With r2SCAN meta-GGA, we obtain for the 11 O atoms (those within 4 Å of the defect) at interstitial H (charge -1; as H on metal; nearest metals Ga at 1.8 Å, In at 2.1 Å, Ga at 2.5 Å, Zn at 2.6 Å and Ga at 2.6 Å) in amorphous In-Ga-Zn-O (In:Ga:Zn = 1:3:2) (remark: not checked against measurements; a learned potential made the glass; usually not the lowest form at this charge; without the cell's charged background, about 0.2 eV higher per unit of positive charge) an average initial-state O 1s BE shift vs. the same atoms in the defect-free cell of -0.27 eV.
Calculations on the 13 O atoms (those within 4 Å of the defect) at an O vacancy (charge +2; the missing O was bonded to 2 In and 1 Ga; nearest metals In at 2.1 Å, In at 2.7 Å, Ga at 3.0 Å, Ga at 3.0 Å and Ga at 3.2 Å) in a-In-Ga-O (cation ratio In:Ga = 1:1) with r2SCAN meta-GGA (remark: not checked against measurements; a learned potential made the glass; includes a lasting rearrangement of the glass; without the cell's charged background, about 0.2 eV higher per unit of positive charge) yield an average initial-state O 1s BE shift vs. the same atoms in the defect-free cell of -0.07 eV.
With r2SCAN meta-GGA, we obtain for the 16 O atoms (those within 4 Å of the defect) at an O vacancy with one H 2.3 Å away (charge -1; as H on metal; the missing O was bonded to 4 In; the metals nearest to the vacant site are Ga at 1.6 Å, In at 2.2 Å, In at 2.3 Å, In at 2.6 Å and In at 3.7 Å) in a-In-Ga-O (cation ratio In:Ga = 3:1) (remark: not checked against measurements; a learned potential made the glass; it may ionize in a larger cell; metals trap two of the electrons, and in HSE06 such forms are almost never as stable as charge +1; without the cell's charged background, about 0.2 eV higher per unit of positive charge) an average initial-state O 1s BE shift vs. the same atoms in the defect-free cell of -0.01 eV.
With r2SCAN meta-GGA, we obtain for the 11 O atoms (those within 4 Å of the defect) at an O vacancy holding one H (charge -1; as H on metal; the missing O was bonded to 2 In and 1 Ga; nearest metals Ga at 1.9 Å, In at 2.2 Å, In at 2.3 Å, In at 3.0 Å and In at 3.6 Å) in a-In-Ga-O (cation ratio In:Ga = 2:1) (remark: not checked against measurements; a learned potential made the glass; it may ionize in a larger cell; metals trap two of the electrons, and in HSE06 such forms are almost never as stable as charge +1; includes a lasting rearrangement of the glass; without the cell's charged background, about 0.2 eV higher per unit of positive charge) an average initial-state O 1s BE shift vs. the same atoms in the defect-free cell of 0.06 eV.